Calculated properties

Q: What does PET-OMat-S (machine-learned potential) give for Al4P3As (P-4m2, tetragonal) (+1.6% uniaxial strain along [100])?
A: The E_strained − E_unstrained is 1.929 meV per atom and the applied uniaxial stress (σ > 0 for tension) is 1.807 GPa.

Q: What does MACE-MPA-0+D3(BJ) (machine-learned potential) give for InGaSSe (P63mc) (+0.75% shear strain between [1-100] and [0001]) (remark: without LO-TO splitting)?
A: The ω_max(Γ) is 286 cm⁻¹.